Simulation summary

| crystal | symmetry | method | result | measured |
|---|---|---|---|---|
| CsB4O6 | R-3 | DFT (r2SCAN) | mean linear thermal expansion coefficient at 300 K within the full quasi-harmonic approximation (r2SCAN) 11.9 ppm/°C; r²SCAN fraction of the positive part of CTE(300 K) compensated by modes with γ_i < 0 7 %; lowest linear thermal expansion coefficient in any direction at 300 K (r2SCAN) 0.5 ppm/°C; highest linear thermal expansivity over all directions at 300 K from r2SCAN 31.5 ppm/°C | - |
| Li2BeMo2Si3N8 | P6_3/mmc | r2SCAN+rVV10 | mean linear thermal expansion coefficient at 300 K within the full quasi-harmonic approximation (r2SCAN) 6.4 ppm/°C; r²SCAN fraction of the positive part of CTE(300 K) compensated by modes with γ_i < 0 0.00 % | - |
| orthorhombic-I HfO2 | Pbca | DFT (r2SCAN) | mean linear thermal expansion coefficient at 300 K within the full quasi-harmonic approximation (r2SCAN) 5.9 ppm/°C; r²SCAN fraction of the positive part of CTE(300 K) compensated by modes with γ_i < 0 0.00 % | HfO2 (monoclinic, P21/c): linear thermal expansion coefficient = 6.45 10⁻⁶/K (298 to 1973 K) |